LiTl2GaF6 (11-20) [P-3m1, trigonal], t_film = 8.8 Å
functional: r2SCAN
surface energy σ: 0.14 J m-2

Ru3Pt5 [P4/mmm], (110) surface, 3.8 Å film
functional: HSE06
remark: doubtful: it includes the strain energy of another functional's geometry
surface energy σ: 2.32 J m-2